First-principles data

When the H-decorated coherent Rh(111)/Ru(0001) interface (most stable interstitial site, one solute atom per 0.75 nm², matched at 1:1 surface cells, rotated by 0°, Ru strained by -0.6% and -0.6%) is calculated with r2SCAN meta-GGA (remark: not checked against measurements; an idealized interface, with no sites tried inside the Ru), the segregation energy from an interstitial site in bulk Rh (negative if bound) is -0.05 eV. We ran r2SCAN meta-GGA on an O atom (bonded to 1 In, 1 Ga and 1 Zn; to 1 Ga and 2 Zn without the defect; 2.88 Å from the defect) at interstitial H (charge -1; as H on metal; nearest metals Zn at 1.6 Å, In at 1.8 Å, Zn at 3.0 Å, Ga at 3.2 Å and In at 3.3 Å) in amorphous InGaZnO$_{4}$ generated with a cooling rate of 270 K/ps (remark: such values missed their lab check; a learned potential made the glass; usually not the lowest form at this charge; includes a lasting rearrangement of the glass; the sign means little, as η is near 1) and found that its quadrupole coupling C_Q of ¹⁷O is 4.04 MHz and its field-gradient asymmetry η is 0.98. We ran r2SCAN meta-GGA on an O atom (bonded to 1 Ga and 3 Zn at 1.89 to 2.04 Å) in amorphous In-Ga-Zn oxide (In:Ga:Zn = 2:1:1) (defect-free, quenched sample 4) (remark: such values missed their lab check; a learned potential made the glass) and found that its quadrupole coupling C_Q of ¹⁷O is -2.99 MHz and its field-gradient asymmetry η is 0.30. We ran r2SCAN meta-GGA on wurtzite GaN with 4.17% Sb on the cation sublattice (stress-free, one quasi-random Ga46Sb2N48 cell) (remark: the same calculation in r2SCAN+rVV10 missed its lab check) and found that its optical permittivity perpendicular to c is 5.77 and its optical permittivity along c is 5.96. When the etch step (*Ge)(*GeH)2GeH + HBr(g) → (*Ge)(*GeH)2GeBr + H2(g) (HBr replacing H) on hydrogen-terminated germanium (110) with one Ge-H bond per top-layer atom (1.36 nm² cell) is calculated with HSE06-D3(BJ)//r2SCAN+rVV10 (remark: not checked against measurements), the adsorption energy before reaction (negative if bound) is -0.22 eV, the reaction energy (from the separated reactants to the separated products) is -0.92 eV and the reaction energy (from the separated reactants to the adsorbed products, before desorption) is -0.36 eV. When the polar o-phase of ZrO$_{2}$ (Pca2_1) with Sn substituting 6.25% of the cations and 3.12% of the O sites left vacant without charge compensation (stress-free, one quasi-random Zr30Sn2O62 cell, single domain, axis 1 the long one and 3 along the polarization as counted from fluorite) is calculated with GGA-PBEsol (remark: not checked against measurements), the piezoelectric constant e33 is -1.29 C/m², the piezoelectric constant e31 is -1.64 C/m², the piezoelectric constant e32 is -1.96 C/m², the piezoelectric constant e15 is -0.32 C/m² and the piezoelectric constant e24 is 0.73 C/m². We ran rev-vdW-DF2//r2SCAN+rVV10 on the reaction O-H* + TiCl4 → O-TiCl3* + HCl on Cu2O(100) with 5.6 bridging OH per nm² (a model of copper's native oxide) (1.43 nm² cell) (remark: not checked against measurements; other bonds change too) and found that its reaction energy (from the separated reactants to the adsorbed products) is -1.20 eV, its reaction energy (from the separated reactants to the separated products) is -0.69 eV and its desorption energy of the gaseous product is 0.51 eV. We ran detailed balance with unit sticking on r2SCAN+rVV10//rev-vdW-DF2 on SiF2I2 adsorbed on Si-terminated CoSi2(111) (remark: the same calculation in rev-vdW-DF2 missed its lab check on binding energies) and found that its log10 of the desorption rate constant in s⁻¹ (200 °C) is 12.4, its log10 of the desorption rate constant in s⁻¹ (300 °C) is 13.1 and its log10 of the desorption rate constant in s⁻¹ (400 °C) is 13.6. We ran CCSD(T)//ωB97X-D3(BJ) on the Ir(N$_{2}$)⁻ + CO channel of dissociative attachment to Ir(CO)(N$_{2}$) in the gas phase (remark: not checked against measurements; a ground state's spin is unsure) and found that its thermochemical threshold energy at 0 K is 1.44 eV. We ran CCSD(T)//ωB97X-D3(BJ) on the gas-phase dissociative electron attachment e⁻ + SiMe2Cl2 → SiMeCl2⁻ + CH3 (remark: not checked against measurements) and found that its thermochemical threshold energy at 0 K is 1.77 eV. We ran transition-state theory on r2SCAN+rVV10 on the reaction Y-O-H* + Hf(NMe2)4 → Y-O-Hf(NMe2)3* + HNMe2 (next cycle's ligand exchange; following O-H* + YCp3 → O-Y(C5H5)2* + CpH and then O-Y(C5H5)2* + H2O → O-Y(C5H5)(OH)* + CpH and then O-Y(C5H5)(OH)* + H2O → O-Y(OH)2* + CpH; the grafted Y is bonded to three O and one OH of the surface) on α-cristobalite SiO2(101) with 4.9 single silanols per nm² (1.63 nm² cell) (remark: this method missed its lab check on barriers; a barrierless path may exist; a lower path may exist; a surface group had already gained or lost an atom, unlike in the equation; the reference surface relaxed to a lower form; the starting fragment isn't quite the equation's) and found that its log10 of the rate constant of crossing the barrier in s⁻¹ (from the adsorbed state, 100 °C) is 10.5, its log10 of the rate constant of crossing the barrier in s⁻¹ (from the adsorbed state, 200 °C) is 10.9, its log10 of the rate constant of crossing the barrier in s⁻¹ (from the adsorbed state, 300 °C) is 11.2 and its log10 of the rate constant of crossing the barrier in s⁻¹ (from the adsorbed state, 400 °C) is 11.4. We ran PBE0-D3(BJ) on gaseous Al(CH3CH(CH2)CH3)2(dmap) (dmap: 1-dimethylamino-2-propoxide) and found that its Al-C distance (centre to ligand) is 1.982 Å, its Al-N distance (centre to ligand) is 2.092 Å, its Al-O distance (centre to ligand) is 1.759 Å, its intrinsic atomic orbital charge on the central Al is 1.11 e and its Bader charge on the central Al is 2.39 e. When solid W(C3H5N)(MeCN)Cl4 (C3H5N has SMILES C=CC[N-2]) (molecular crystal, space group P21, 2 formula units per primitive cell, an ordered model of a disordered crystal) is calculated with rev-vdW-DF2 (remark: this method missed its lab check on differences between like compounds; a free molecule has an imaginary mode), the change in zero-point energy on sublimation is -3.1 kJ/mol. When an O atom (neighbours In at 2.05 Å (which has 5 O), In at 2.08 Å (5 O), In at 2.20 Å (6 O); 2.98 Å from the defect) at an O vacancy (charge +2; the missing O was bonded to 1 In, 1 Ga and 2 Zn; nearest metals Zn at 2.0 Å, Zn at 2.3 Å, In at 2.6 Å, Ga at 2.6 Å and In at 3.3 Å) in amorphous In-Ga-Zn oxide (In:Ga:Zn = 3:1:2) (1 eV broadening, energy scale calibrated to ZnO's measured peak) is calculated with r2SCAN with half a core hole (remark: such values missed their lab check; a learned potential made the glass), the peak energy of the O K-edge absorption (5th of 5 peaks) is 543.8 eV. We ran RPBE//rev-vdW-DF2 on the surface reaction cyclo[BBB](ads) → BBB(ads) on Ru(10-15) (remark: not checked against measurements) and found that its reaction energy (each species adsorbed separately) is -0.73 eV. When an unsupported 8-cation-layer Hf$_{0.5}$Zr$_{0.5}$O$_{2}$ (-101) slab cleaved from the monoclinic P21/c phase (Hf and Zr in alternate planes, with 3 × (O replaced by 2 F) on each face per 35 Å² cell) is calculated with one-shot HSE06 on r2SCAN+rVV10 orbitals and geometries (remark: this method missed its lab check; the k-mesh can miss a band edge), the ionisation energy (from the bulk band edge, mean of both faces) is 9.16 eV.